At the PBEsol ΔSCF on r2SCAN+rVV10 geometries level, a C atom (in C6H18N3Zr; bonded to 3 H and C; one of 2 alike) of the adsorbed product of the step N-Zr(NEtMe)3* + NH3 → N-Zr(NH2)(NEtMe)2* + HNEtMe (earlier: Zr(NEtMe)4 binds at N-H and loses NEtMe as HNEtMe) on β-Si3N4(0001) with 6.0 NH2 and 6.0 NH per nm² (coverage 0.67 per nm²) (remark: not checked against measurements; the product may have lower forms) shows a core-level C 1s binding-energy shift (relative to C bonded to 3 H and C in gaseous Zr(NEtMe)4) of -1.40 eV.

At the HSE06 ΔSCF on r2SCAN+rVV10 geometries level, a C atom (in C2H5; bonded to 3 H and C) of reacted ZnEt2 (split into C2H6OZn (with OH from the slab, on O) and C2H5 (on Ge)) on Ge(100)-(2×1), with one OH and one H on each dimer, and every OH on the same side of the row (coverage 0.78 per nm²) (remark: not checked against measurements; other products may be lower) shows a core-level C 1s binding-energy shift (relative to C bonded to 3 H and C in gaseous ZnEt2) of -1.16 eV.

According to r2SCAN ΔSCF on r2SCAN+rVV10 geometries, a C atom (bonded to 3 H and O) of intact adsorbed MeOH on clean In2O3(111) (bixbyite, space group Ia-3) (adsorption density 0.56 nm⁻²) (remark: not checked against measurements) has a core-level C 1s binding-energy shift (relative to C bonded to 3 H and O in gaseous MeOH) of -0.52 eV, an initial-state part of the C 1s shift (relative to C bonded to 3 H and O in gaseous MeOH) of 0.86 eV and a final-state (screening) part of the C 1s shift (relative to C bonded to 3 H and O in gaseous MeOH) of -1.38 eV.

At the PBEsol ΔSCF on r2SCAN+rVV10 geometries level, a C atom (bonded to 2 H, N and C; C-N 1.47 Å, C-C 1.52 Å; one of 5 alike) of intact adsorbed Hf(NEt2)4 on bare Mo(110) (coverage 0.65 per nm²) (remark: not checked against measurements) shows a core-level C 1s binding-energy shift (relative to C bonded to 2 H, N and C in gaseous Hf(NEt2)4, a mean over 8 such atoms, after adding the adsorbate-free surface's work function) of -0.31 eV.